First-principles data

At the HSE06 level, the (11-20) surface of LiRaFeF6 (P312) (10.6 Å film) shows a mean distance to the nearest neighbour of 1.968 Å, a distance between the film's outermost nuclei of 10.24 Å and a shortest distance between two atoms of 1.763 Å.
According to r²SCAN, the Al3 Ge2 Mg3 Pd1(10-10) surface (P-62m) (11.7 Å thick film) has a mean distance to the nearest neighbour of 2.613 Å, a distance between the film's outermost nuclei of 10.26 Å and a shortest distance between two atoms of 2.518 Å.
According to GGA-PBEsol, a (110) film of In1 Sb1 (approximately 8 Å thick, with P on the outermost Sb sites) has a mean distance to the nearest neighbour of 2.743 Å, a height between the outermost atoms of 7.204 Å and a distance from a replaced site to the nearest atom of the rest of the film of 2.576 Å.
According to GGA-PBEsol, a (100) film of La3PtTe2 (about 9 Å thick (on the ordered crystal's own axes), with Se for the outermost Te) has a mean distance to the nearest neighbour of 2.924 Å, a height between the outermost atoms of 6.899 Å and a distance from a replaced site to the nearest atom of the rest of the film of 2.982 Å.
At the r²SCAN level, the Co1 Ni1 Pt2(100) surface (I4/mmm) (5.7 Å thick film) shows a mean distance to the nearest neighbour of 2.594 Å, a distance between the film's outermost nuclei of 3.792 Å and a shortest distance between two atoms of 2.560 Å.
According to r²SCAN, the (10-10) surface of Ti6Bi2P (P-62m) (18.8 Å film) has a mean distance to the nearest neighbour of 2.591 Å, a distance between the film's outermost nuclei of 17.03 Å and a shortest distance between two atoms of 2.449 Å.
At the r²SCAN level, the (010) surface of Zr2TiN (Immm) (6.1 Å film) shows a mean distance to the nearest neighbour of 2.151 Å, a distance between the film's outermost nuclei of 4.337 Å and a shortest distance between two atoms of 1.927 Å.
According to r²SCAN, the (100) surface of Ag4Al5 (I4/mmm) (17.1 Å film) has a mean distance to the nearest neighbour of 2.767 Å, a distance between the film's outermost nuclei of 15.67 Å and a shortest distance between two atoms of 2.706 Å.
At the GGA-PBEsol level, the (100) surface of U2Co2In (P4/mbm) (11.0 Å film) shows a mean distance to the nearest neighbour of 2.533 Å, a distance between the film's outermost nuclei of 9.353 Å and a shortest distance between two atoms of 2.434 Å.
At the GGA-PBEsol level, a (11-20) film of Ag2 Ca2 Ge2 La1 (ca. 11 Å thick, in the ordered crystal's own setting, outermost Ag sites occupied by Li) shows a mean distance to the nearest neighbour of 2.782 Å, a height between the outermost atoms of 9.768 Å and a distance from a replaced site to the nearest atom of the rest of the film of 2.583 Å.
According to HSE06+D3, a sheet of S2 Sb1 (C2/m) (layer count 1) has a mean distance to the nearest neighbour of 2.305 Å, a height between the outermost atoms of 2.904 Å, a lattice constant a of 3.901 Å and a lattice constant b of 14.87 Å.
At the r²SCAN level, the Ba3 Pb5(110) surface (Cmcm) (14.0 Å thick film) shows a mean distance to the nearest neighbour of 3.307 Å, a distance between the film's outermost nuclei of 13.90 Å and a shortest distance between two atoms of 3.075 Å.
At the GGA-PBEsol level, a (100) film of Ca2 Cu2 Ga1 (approximately 8 Å thick, with Mg on the outermost Ca sites) shows a mean distance to the nearest neighbour of 2.616 Å, a height between the outermost atoms of 6.210 Å and a distance from a replaced site to the nearest atom of the rest of the film of 2.774 Å.
According to r2SCAN+D3(BJ), a sheet of S2 V3 (I4/mmm) (2L) has a mean distance to the nearest neighbour of 2.399 Å, a height between the outermost atoms of 12.49 Å and a mean spacing of the layers of 7.589 Å.
At the r²SCAN level, the Ga1 Mn1 Pd2(100) surface (I4/mmm) (5.9 Å thick film) shows a mean distance to the nearest neighbour of 2.606 Å, a distance between the film's outermost nuclei of 4.260 Å and a shortest distance between two atoms of 2.566 Å.
At the GGA-PBEsol level, a (100) film of Ba1 P1 Ru1 Zn1 (ca. 8 Å thick, in the ordered crystal's own setting, outermost Ru sites occupied by Os) shows a mean distance to the nearest neighbour of 2.561 Å, a height between the outermost atoms of 6.486 Å and a distance from a replaced site to the nearest atom of the rest of the film of 2.259 Å.
According to GGA-PBEsol, a (010) film of Sc6 Se5 Si1 (~12 Å slab cut parallel to {110} of the cubic parent structure, with Y occupying the outermost Sc sites) has a mean distance to the nearest neighbour of 2.656 Å, a height between the outermost atoms of 9.989 Å and a distance from a replaced site to the nearest atom of the rest of the film of 2.665 Å.
According to GGA-PBEsol, the (001) surface of RhCo3Ni2Al6 (C2/m) (6.1 Å film) has a mean distance to the nearest neighbour of 2.439 Å, a distance between the film's outermost nuclei of 4.262 Å and a shortest distance between two atoms of 2.393 Å.
According to HSE06, the Ca1 Si1 Sr1(110) surface (F-43m) (10.4 Å thick film) has a mean distance to the nearest neighbour of 3.089 Å, a distance between the film's outermost nuclei of 8.130 Å and a shortest distance between two atoms of 2.989 Å.
At the GGA-PBEsol level, the (11-20) surface of BaPdSbO6 (P312) (5.3 Å film) shows a mean distance to the nearest neighbour of 1.968 Å, a distance between the film's outermost nuclei of 5.134 Å and a shortest distance between two atoms of 1.826 Å.
According to r²SCAN, the (11-20) surface of Cd2Hg3S2Te3 (R3m) (4.4 Å film) has a mean distance to the nearest neighbour of 2.616 Å, a distance between the film's outermost nuclei of 3.070 Å and a shortest distance between two atoms of 2.465 Å.
At the r²SCAN level, the (100) surface of ScAuAg (P4/nmm) (5.3 Å film) shows a mean distance to the nearest neighbour of 2.773 Å, a distance between the film's outermost nuclei of 3.448 Å and a shortest distance between two atoms of 2.735 Å.
According to GGA-PBEsol, a (100) film of Co1 Ni2 Ta1 (approximately 7 Å thick, with Fe on the outermost Co sites) has a mean distance to the nearest neighbour of 2.482 Å, a height between the outermost atoms of 5.378 Å and a distance from a replaced site to the nearest atom of the rest of the film of 2.489 Å.
At the GGA-PBEsol level, the Cu1 Ge4 Zr2(001) surface (Cmcm) (9.4 Å thick film) shows a mean distance to the nearest neighbour of 2.578 Å, a distance between the film's outermost nuclei of 7.782 Å and a shortest distance between two atoms of 2.333 Å.